When ScGeNO2 [I212121] (in the unit cell of ScHfNO2) is calculated with HSE, the theoretical direct gap E_g,dir is 1.937 eV and the hole eff. mass (directional harmonic avg.) is 1.224 m0.
When Sc2C3N6 [R-3c] is calculated with GLLB-SC, the theoretical direct gap E_g,dir is 5.794 eV.
When carbon ditelluride (CTe2) [Pbcn] (ε_biax = -2.4% in the (001) plane) is calculated with DD-PBE0, the theoretical direct gap E_g,dir is 1.565 eV.
When AuInO2 [P63/mmc] (in the unit cell of AuBiO2) is calculated with HSE (remark: doubtful), the theoretical direct gap E_g,dir is 1.466 eV.
When Pb5S2SeTe2 [I4mm] (+2% biaxial strain in the (110) plane) is calculated with r2SCANh, the theoretical direct gap E_g,dir is 1.365 eV.
When Ba2MoO5 [I4mm] is calculated with GW (G0W0 from HSE06), the theoretical direct gap E_g,dir is 5.487 eV.
We ran evGW0@r2SCAN on Na4CdAs2 [R-3m] (+2.4% biaxial strain in the (0001) plane) and found that its theoretical direct gap E_g,dir is 1.561 eV.
When ordered Sr0.5Ca0.5F2 [P4/mmm] (-3% biaxial strain in (001), no Poisson relaxation) is calculated with HSE, the theoretical direct gap E_g,dir is 9.381 eV, the hole eff. mass (directional harmonic avg.) is 1.995 m0, the strain energy per atom is 16.37 meV per atom and the mean in-plane stress (negative in compression) is -6.237 GPa.